First-principles data

Compound  Symmetry  Method  Energy above competing phases [meV/atom]  States at Fermi level [per eV per atom]
Nd2ZnGa  Fm-3m, cubic  r²SCAN  21  0.81
Mn2FePd6Zn  I-4m2, tetragonal  r²SCAN  68  0.41